Calculated properties

Formula & Symmetry & System & Functional & Calculated energy gap [eV] \\
\hline
SrGe$_{7}$P$_{10}$ & P1 & - & HSE & 1.32 \\
Ti9SnO20 & C2/m & - & HSE & 3.44 \\
CaPbSe$_{2}$ & P4/mmm & - & HSE06 with spin-orbit coupling & 0.23 \\
In$_{3}$GaSb$_{4}$ & P-43m & - & HSE & 0.40 \\
LiBeBO$_{3}$ & P-1 & - & GW (G0W0@r2SCAN) & 9.90 \\
Sr$_{2}$Sc$_{2}$Ge$_{2}$O & I4/mmm & - & HSE & 0.00 \\
Ga$_{2}$SeS & Pnma & - & HSE & 2.12 \\
TlBiF4 & P21/m & - & HSE & 4.64 \\
CaZn2P2 & P-3m1 & - & evGW0 & 1.87 \\
Gd8TaNb7O32 & C2 & - & HSE & 5.27 \\
monoclinic AlNbO$_{4}$ & - & - & HSE & 5.11 \\
Ba2Cu2HfSe5 & C2/m & - & r²SCAN & 0.28 \\
CaNb$_{3}$O$_{6}$ & Immm & - & HSE & 0.47 \\
TiTe$_{7}$S$_{16}$ & R-3m & - & HSE06+D3 & 0.93 \\
Ba$_{3}$CaTi$_{4}$(PO$_{4}$)$_{8}$ & C2/m & non-spin-polarized & r2SCAN+U & 3.23 \\
Cu2ZnGeTe4 & I-4 & - & HSE & 0.69 \\
La$_{8}$CrV$_{7}$O$_{32}$ & P1 & - & HSE & 2.67 \\
Bi$_{3}$Ta$_{12}$O$_{32}$(AsO$_{4}$) & Cm & - & r2SCANh & 4.24 \\
Sc4GeS3 & I4/mmm & - & r²SCAN & 0.00 \\
AlS & P63/mmc & - & optB86b-vdW & 1.41 \\
Sr$_{5}$Cu$_{2}$N$_{4}$ & P4/ncc & - & HSE & 0.77 \\
Cd$_{2}$P$_{2}$O$_{7}$ & C2/c & - & DD-r2SCANH with spin-orbit coupling & 6.81 \\
ZnBeS$_{2}$ & R3m & - & HSE & 3.90 \\
AsS$_{2}$ & C2 & - & HSE & 2.51 \\